Calculations on intermetallic MoRu7 (space group P-6m2) with linear response in r2SCAN yield a total EPC strength of 0.54.

Calculations on h-YInO3 (temperature: 300, carriers: electrons, doping: 19) with DFT-r2SCAN yield an n-type power factor anisotropy at 300 K (AMSET, best-axis peak over worst-axis value at the same doping) of 1.1, a maximum n-type thermoelectric figure of merit at 300 K for an assumed κ_L of 0.10, a conduction-band deformation potential of 2.8 eV, a high-frequency dielectric constant ε_∞ used in the AMSET calculation of 4.1, a zero-frequency dielectric constant ε(0) given to AMSET of 12.7 and an effective energy of the polar optical phonons of 64 meV.

Calculations on intermetallic MnCd (space group Pm-3m) with r2SCAN+DMFT at 600 K with a fixed double counting, paramagnetic, with an assumed rate for phonons yield a dc resistivity ρ at T = 600 K (DMFT) of 185 uOhm cm and a paramagnetic DMFT Seebeck coefficient at 600 K of 33 uV/K.

With DFT-r2SCAN, we obtain for the (20-5) surface plane of Sm8Sb3O8 (space group C2/m) an E_vac − E_F of 3.10 eV.